Simulation summary

* ordered Ge0.5Sn0.5O2 in Pmn21: GLLB-SC electron effective mass m* 0.25 m₀
* BaPb2As2O8 in P1, (010) biaxial strain, ε = +2%: GGA-PBEsol electron effective mass m* 0.48 m₀
* AuGaAsCl in I212121: GGA-PBE (remark: doubtful: the gap is so narrow that the bands may be inverted) electron effective mass m* 0.09 m₀
* Sc2GaN3 in P-3m1: GGA-PBE electron effective mass m* 0.41 m₀
* Sc2InGaO6 in P-6m2: GGA-PBEsol electron effective mass m* 0.39 m₀
* ordered Sn0.2Si0.8C in Cm, uniaxial strain ε = +1% along [010]: GGA-PBEsol (remark: doubtful) electron effective mass m* 0.29 m₀
* AgCuBr2 in P3m1, (0001) biaxial strain, ε = +0.5%: GFN1-xTB (tight binding) electron effective mass m* 0.51 m₀
* HgSO4 in F-43m, under 8 GPa: GGA-PBEsol electron effective mass m* 0.48 m₀